Simulation summary

Hf2Co2In, (100)-oriented slab, ca. 7 Å thick, in the ordered crystal's own setting, outermost Co sites occupied by Ni by PBEsol → work function 3.91 eV
LaCoSb2 (space group P4/nmm), (100) surface, 10.9 Å film by PBEsol → work function 3.90 eV
CrRh2 (space group #139), (001) facet, 11.0 Å thick layer by PBEsol → work function 4.73 eV
L12 YPd3, (111) facet, 11.7 Å thick layer by PBEsol → work function 4.20 eV
CaLa2Ir, (11-20) film, about 8 Å thick (on the ordered crystal's own axes), with Sr for the outermost Ca by HSE06 → work function 2.77 eV
ScZr2Fe, (001)-oriented slab, thickness ≈ 8 Å, indices referred to the ordered cell by HSE06 → work function 3.55 eV
Zr3GeO (space group Cmcm), (100) surface, 7.0 Å film by EV93 → work function 2.71 eV
Sc2AuAl3 (space group #194), (10-10) facet, 13.9 Å thick layer by PBEsol → work function 3.66 eV
GdPdAl, (10-10)-oriented slab, ~12 Å thick by HSE06 → work function 2.90 eV
CaRu2GeAs (space group #107), (100) facet, 8.4 Å thick layer by PBEsol → work function 4.28 eV
Sc3Te4 (space group #12), (001) facet, 18.8 Å thick layer by EV93 → work function 4.17 eV
Ti2ZnN MAX phase, (10-10) facet, 7.8 Å thick layer by r2SCAN → work function 3.97 eV